First-principles data

We ran PBEsol on r2SCAN geometries on interstitial La in amorphous WSi2 (atom relaxed after insertion at the largest voids, unweighted mean over sites) (remark: the same calculation in r2SCAN missed its lab check; a learned potential made the glass; other atoms move most in some hops; single hops understate the barrier to diffusion) and found that its barrier of the easiest single hop is 1.84 eV and its solution energy at the easiest hop's saddle (against bulk La) is 1.24 eV.

We ran DD-PBE0 on HSE06 geometries on Hf on Al's site next to Si on Al's site in theta-Al2O3 (C2/m) (charge -1, spin 1/2, on the Al site with 4 O at a mean 1.77 Å and the Al site with 6 O at a mean 1.93 Å, about Cs symmetry) and found that its net spin on all the Al atoms is 0.36 electrons, its net spin on all the Hf atoms is 0.31 electrons, its net spin on all the O atoms is 0.33 electrons and its net spin on all the Si atoms is 0.01 electrons.

When the reaction O(surface) + 2 HBr(g) → 2 Br(surface) + H2O(g) on (111) surface of cubic bixbyite Y2O3, initially clean, after substitution of 2 Br for each of 0.5 O atoms per nm² (in-plane supercell area: 1.94 nm2) is calculated with HSE06//r2SCAN+rVV10 (remark: not checked against measurements), the mean reaction energy (from zero up to this coverage) is -3.73 eV.

When a Zn atom (neighbours O at 1.84, 1.85 and 1.99 Å; nearest metal Ga at 2.96 Å; 2.58 Å from the defect) at an O vacancy (charge +2; the missing O was bonded to 2 Ga and 1 Zn; nearest metals Zn at 2.6 Å, Ga at 2.9 Å, Ga at 3.0 Å, Zn at 3.1 Å and Zn at 3.2 Å) in amorphous InGaZnO_x (In/Ga/Zn molar ratio 1/1/2) is calculated with LAK on r2SCAN geometries (remark: such values missed their lab check; a learned potential made the glass; includes a lasting rearrangement of the glass), the quadrupole coupling C_Q of ⁶⁷Zn is 51.3 MHz and the field-gradient asymmetry η is 0.62.

When Be at an interstitial site next to a P atom occupying a N lattice site in wurtzite gallium(III) nitride (charge +1, spin 1/2, about Cs symmetry, nucleus: N with 4 Ga at 1.93 to 1.95 Å, 2.89 Å from the atom with the most spin) is calculated with DFT-HSE06 (remark: this charge is never the stable one), the net p spin on the atom (in its PAW sphere) is 0.040 electrons.

We ran DFT-r2SCAN on ZnTe:Br (F-43m, N_Br = 2.8×10²⁰ cm⁻³, 1.56% of Te sites) (neutral dopants in a periodic supercell, lattice constants fixed at the undoped r2SCAN+rVV10 values, without SOC) (remark: not checked against measurements) and found that its Fermi level above the conduction band edge (undoped host with as many electrons in rigid bands) is 0.485 eV and its density of states at the Fermi level (undoped host with as many electrons in rigid bands) is 2.6e+21 per eV per cm³.

We ran LAK with a full core hole on r2SCAN geometries on an O atom (neighbours Ga at 1.92 Å (which has 4 O), Ga at 1.99 Å (5 O), In at 2.29 Å (5 O), In at 2.49 Å (5 O); 2.53 Å from the defect) at an O vacancy (charge +2; the missing O was bonded to 2 In and 2 Ga; nearest metals Ga at 2.1 Å, In at 2.3 Å, Ga at 2.4 Å, In at 2.7 Å and Ga at 3.3 Å) in amorphous InGaZnO_x (In/Ga/Zn molar ratio 2/3/1) (smeared by 1 eV, energy axis anchored to the peak position measured for ZnO) (remark: not checked against measurements; a learned potential made the glass) and found that its peak cross-section of the O K-edge absorption (1st of 2 peaks) is 1.52 Mb and its peak cross-section of the O K-edge absorption (2nd of 2 peaks) is 0.69 Mb.

When HfHCl2* → HfHCl* + Cl* on Hf/N-terminated HfN(100) is calculated with harmonic transition-state theory on rev-vdW-DF2 (remark: this method missed its lab check on barriers), the log10 of the forward rate constant in s⁻¹ (200 °C) is 5.0, the log10 of the forward rate constant in s⁻¹ (300 °C) is 6.3, the log10 of the forward rate constant in s⁻¹ (400 °C) is 7.3 and the log10 of the backward rate constant in s⁻¹ (300 °C, per site at unit coverages) is 8.6.

When a Si atom (bonded to 3 C at 1.82 to 1.83 Å; 2.1 Å from the defect's centre; 6.1 Å into the 4H-SiC from the interface at the C face (000-1) of 4H-SiC) at a C vacancy (charge +2; 6.4 Å into the 4H-SiC from the interface at the Si face (0001) of 4H-SiC) in a stack of SiO2 on the polar faces of 4H-SiC is calculated with HSE06 ΔSCF (remark: atoms' shifts narrowly missed their lab check; one small model of the interface; the frozen core made Si's shifts 12% too large in test molecules), the core-level Si 2p binding-energy shift (relative to the same atom without the defect) is 1.20 eV.

When an O vacancy near the interface of Hf0.5Zr0.5O2/SiO2 on the Si(001) substrate (4.6 Å into the amorphous Hf0.5Zr0.5O2 from interface 2, the first interface of SiO2 with Hf0.5Zr0.5O2, at a site bonded to 2 Hf + 1 Zr) is calculated with DFT-HSE06 (remark: one site in one model; shallow levels aren't counted; a lower structure may be missing), the stable charge across the gap of Si is 2 e.

We ran DFT-r2SCAN on H at an interstitial site next to a missing N atom in h-boron nitride (at the measured lattice, charge 0, atom: B with 1 H at 1.18 Å and 2 N at 1.43 Å, 1.2 Å from the defect) (remark: the vacancy's electrons may be shared out unevenly) and found that its Bader charge of B (ground state) is 2.09 e and its change in the Bader charge of B (from the perfect crystal) is -0.13 e.

We ran r2SCAN on HSE06 geometries on vanadium (V, which isn't a vacancy) on Si's site next to a vacancy of C in 4H-SiC (P63mc) (4H polytype, charge 0, spin 1/2, on the hexagonal site of C and the hexagonal site of Si, about Cs symmetry, nucleus: V with 3 C at 2.05 Å, part of the defect and with the most spin) (remark: transition-metal guests' couplings missed their lab check; the orbital term is left out, and may be large) and found that its isotropic ⁵¹V hyperfine coupling a is 8.98 MHz and its axial ⁵¹V hyperfine coupling b (A∥ = a + 2b) is -38.2 MHz.

When the reaction O-H* + AlMe2Cl → O-AlMe2* + HCl (first ligand exchange) on α-cristobalite SiO2(101) slab with 4.9 single Si–OH groups per square nanometer of surface (computational cell spanning 1.63 nm^2) is calculated with transition-state theory on rev-vdW-DF2//r2SCAN+rVV10 (remark: r2SCAN+rVV10 missed its lab check on barriers), the log10 of the rate of crossing the barrier in s⁻¹ (from the gas at 1 Torr, per free site, 400 °C) is 3.9, the log10 of the rate constant of crossing the barrier in s⁻¹ (from the adsorbed state, 100 °C) is 4.8, the log10 of the rate constant of crossing the barrier in s⁻¹ (from the adsorbed state, 200 °C) is 6.4, the log10 of the rate constant of crossing the barrier in s⁻¹ (from the adsorbed state, 300 °C) is 7.5 and the log10 of the rate constant of crossing the barrier in s⁻¹ (from the adsorbed state, 400 °C) is 8.2.

We ran DFT-HSE06 on amorphous indium zinc oxide (1:3 In:Zn) with one O replaced by F (at the oxygen site bound to zinc at 1.99 and 2.02 Å and to indium at 2.13 and 2.30 Å prior to defect formation) (remark: a learned potential made the glass; not checked against measurements; one site in one model; one of its charges may have a lower form; includes a lasting rearrangement of the glass) and found that its transition level below conduction band (+1/-1) is -1.11 eV.

We ran DFT-HSE06 on tetragonal (P42/nmc) Hf0.5Zr0.5O2 with Mg on 3.12% of the cation sites and Ta on 6.25% of the cation sites (stress-free, one quasi-random Zr15Hf14Ta2MgO64 cell) (remark: not checked against measurements; the tetragonal cell is distorted, and is tetragonal only on average) and found that its shortest edge of the pseudocubic cell is 5.068 Å, its middle edge of the pseudocubic cell is 5.070 Å and its longest edge of the pseudocubic cell is 5.202 Å.

When W on Hf's site in monoclinic HfO2 (P21/c) is calculated with DD-RSH-CAM (remark: a further charge may be stable), the lowest stable charge is -4 e.